First-principles data

Te on Ga's site in free-standing monolayer GaTe by dielectric-dependent range-separated hybrid r²SCAN => highest thermodynamically stable charge state 1 e, minimum stable defect charge q_min -1 e
reactant complex of the gas-phase ligand exchange SiH3N(CH3)2 + AlH(CH3)2 → SiH4 + Al(N(CH3)2)(CH3)2, singlet by ωB97X-D3(BJ) => relative entropy at 298 K and 1 bar (vs. separated reactants) -197.0 J/(mol K), Hirshfeld fragment charge (first reactant) 0.28 e
acetylacetone (enol) adsorbed on fluorinated monoclinic ZrO2(-111), with 18.0 F per nm², coverage 0.75 per nm², intact by rev-vdW-DF2//r²SCAN+rVV10 (remark: not checked against measurements; the surface is metastable, as it has a lower form; a bond of the surface opens) => adsorption energy (negative if bound) -1.15 eV
2H-MoTe2 (space group P63/mmc), substitutional C impurity at the Mo site (C(Mo)) by DD-RSH-CAM (remark: this charge state isn't settled) => minimum C–Mo interatomic distance in charge state -1 1.96 Å, distance of the C atom from the lattice site, charge -1 2.67 Å, minimum C–Te interatomic distance in charge state -2 2.17 Å, distance of the C atom from the lattice site, charge -2 0.87 Å
clean (111) surface of iridium, C atom (in C14H17Ru; bonded to H, 2 C and Ru; one of 4 alike) of reacted Ru(EtCp)2 (split into C14H17Ru (on Ir) and H (on Ir)), coverage 0.98 per nm² by RPBE ΔSCF on r²SCAN+rVV10 geometries (remark: its lab check passed, but had no case like this; other products may be lower; a charge-transfer final state, so the main line may lie higher) => C 1s binding energy (referenced to the Fermi level, calibrated to one measured line) 284.54 eV
(21-32) twin in hexagonal close-packed osmium by r2SCAN (remark: not checked against measurements) => work of separation relative to the crystal's relaxed free surfaces 5.74 J/m^2, energy per unit area to cleave the defect-free crystal along the boundary planes 8.31 J/m^2
amorphous InGaZnO4 of low density (4.75 g/cm³), O atom (of a hydroxyl; neighbours Zn at 2.05 Å (which has 5 O), In at 2.21 Å (5 O), In at 2.37 Å (6 O); H at 0.981 Å; 0.98 Å from the defect) at interstitial H (charge +1; as a hydroxyl; nearest metals In at 2.6 Å, In at 2.6 Å, Zn at 2.8 Å, In at 2.8 Å and Zn at 3.0 Å) by r²SCAN ΔSCF (remark: a learned potential made the glass; without the cell's charged background, about 0.2 eV higher per unit of positive charge) => ΔBE(O 1s) relative to the O mean in the defect-free film 1.24 eV
Si(110), with one H on each top Si atom, reaction Si-H* + SiH3Cl → Si-SiH3* + HCl, 1.25 nm² cell by r²SCAN+rVV10 => H–Cl separation at the saddle point for the bond that forms 1.82 Å, Si-Si separation at the saddle point (bond formed in the reaction) 2.60 Å, d_TS(Si–H) of the bond cleaved in the reaction 1.77 Å, d_TS(Si–Cl) of the bond cleaved in the reaction 2.68 Å, lower bound on the magnitude of the imaginary vibrational frequency at the transition state 685 cm-1
uncovered monoclinic HfO2 (-111), etch step *HfF + HF(g) → *HfF-F + H (on 1 O) (HF splitting its H-F bond; once the site has reacted with 1 HF), 1.31 nm² cell by rev-vdW-DF2//r²SCAN+rVV10 (remark: not checked against measurements) => ΔE_ads before reaction (negative if bound) -1.11 eV, reaction energy with the separated reactants as the zero of energy -1.24 eV
zinc-blende GaAs (space group F-43m), vacancy on Ga's site, charge -3, no free-carrier scattering, 1e20 defects/cm³ by PBEsol (partly with r²SCAN force constants) + T-matrix and Boltzmann transport (remark: the same calculation in r2SCAN missed its lab check on dopants that give free carriers; the defect's scattering is probably a little low; the change in the bonds probably reaches beyond the atoms calculated; from a small supercell, whose images affect the defect strongly; a lower structure may have been missed; this charge state may not be the stable one) => phonon thermal conductivity at 200 K 20.7 W/(m·K), phonon thermal conductivity at 400 K 12.7 W/(m·K), phonon thermal conductivity at 600 K 9.30 W/(m·K)
gaseous HfI3, name: hafnium triiodide by binary-encounter-Bethe (BEB) theory on Hartree-Fock orbitals with an ωB97M-V threshold (remark: not checked against measurements; Hartree-Fock's electronic state may differ from DFT's) => total electron impact ionisation cross-section at 8 eV 0.0705 Å², total electron impact ionisation cross-section at 10 eV 0.358 Å², total electron impact ionisation cross-section at 12 eV 1.86 Å², total electron impact ionisation cross-section at 15 eV 6.01 Å², total electron impact ionisation cross-section at 20 eV 11.2 Å², total electron impact ionisation cross-section at 30 eV 16.7 Å²
solution-phase equilibrium [La(OH)(H2O)7]²⁺ ⇌ [La(OH)2(H2O)5]⁺ + H⁺ + H2O (solvent: water) by ωB97M-V/SMD//B3LYP-D4 with no outer waters and a literature proton hydration energy (remark: this method missed its lab check; the method's mean absolute error on like measurements is 4.1 log units) => pKa (25 °C) 12.4, standard molar Gibbs energy of reaction at 25 °C 70.8 kJ mol⁻¹
acetic acid adsorbed on bare CoSi2(111), ending in a Si-Co-Si trilayer, coverage 0.91 per nm², reacted: split into C2H3O (on Co and Si) and OH (on Si), 1 C-O bond opened by vdW-DF2 (remark: not checked against measurements; other products may be lower) => reactive adsorption energy from the gas (negative if exothermic) -1.02 eV
a shorted capacitor of tetragonal (P4mm) BaTiO3 (001) between Ru-ended RuAl(001) electrodes, 16 cation planes thick, ending in TiO2 below and BaO above, CsCl-type RuAl strained to fit the film, abrupt single-domain model, polarized away from the top interface, planes counted from the interface that the polarization points away from by r²SCAN+rVV10 (remark: not checked against measurements; the electrode is strained by up to 5.9%) => DOS at the Fermi level in cation layer 13 0.00071 per eV per cation, DOS at the Fermi level in cation layer 14 0.049 per eV per cation, DOS at the Fermi level in cation layer 15 0.015 per eV per cation, DOS at the Fermi level in cation layer 16 0.16 per eV per cation
gas-phase dissociation AlMe(OH) → Al(OH) + CH3 by CCSD(T)//ωB97X-D3(BJ) (remark: not checked against measurements) => bond dissociation energy D_0 1.36 eV
isolated neutral Br–Au diatomic system, lowest electronic state found, relative to the separate atoms by scalar-relativistic CCSD(T) (remark: not checked against measurements) => interaction energy at a separation of 0.5 Å 3271.3 eV, interaction energy at a separation of 0.8 Å 601.6 eV, interaction energy at a separation of 0.9 Å 369.0 eV, interaction energy at a separation of 1 Å 227.2 eV, interaction energy at a separation of 1.1 Å 141.0 eV, interaction energy at a separation of 1.2 Å 88.22 eV